{"formula": "Na2LaSbTe3S", "sg": "Pm", "xc": "r2SCAN", "remark": "doubtful", "conduction-band effective mass [m0]": 0.28}
{"formula": "C18H4I4N4S4", "sg": "P-1", "case": "at 2 GPa", "xc": "r²SCAN+rVV10", "remark": "doubtful", "conduction-band effective mass [m0]": 1.08}